Simulation summary

1. IrWO4 (No. 109): r²SCAN mean density of states in a window of roughly ±0.4 eV centred on E_F 0.457 states/eV per atom
2. Hf6CN5 (No. 12), uniaxial [010] strain of -0.8%: GGA-PBEsol mean density of states in a window of roughly ±0.4 eV centred on E_F 0.263 states/eV per atom, E_strain 0.959 meV per atom, uniaxial stress σ (positive in tension) -3.226 GPa